{"formula": "CCCHCHO* on Rh(100)", "xc": "r²SCAN+rVV10//rev-vdW-DF2", "remark": "the same calculation in rev-vdW-DF2 missed its lab check", "formation energy E_f with respect to gaseous CH₄, H₂O and H₂ [eV]": 4.61}
{"formula": "C2 adsorbate on the Al/Ru-terminated RuAl(110) facet", "xc": "optB88-vdW//rev-vdW-DF2", "remark": "the same calculation in rev-vdW-DF2 missed its lab check", "ΔE_form (ref. CH₄(g) and H₂(g)) [eV]": 3.24}
{"formula": "Al(CH3CH(CH2)CH3)Cp adsorbed on Al/Cu-terminated θ-CuAl2(101)", "xc": "optB88-vdW//rev-vdW-DF2", "remark": "the same calculation in rev-vdW-DF2 missed its lab check", "E_f [reference phases: Al(s), CH₄(g), H₂(g)] [eV]": 7.09}